DFT results

Within DFT-r2SCAN, a Ga atom (bonded to 4 O at 1.84 to 1.87 Å) in amorphous In-Ga-Zn oxide (In:Ga:Zn = 1:3:6) (defect-free, quenched sample 4) (remark: such values missed their lab check; a learned potential made the glass) is found to have a quadrupole interaction constant C_Q of the ⁷¹Ga nucleus of -8.7 MHz and an electric field gradient asymmetry parameter of 0.60.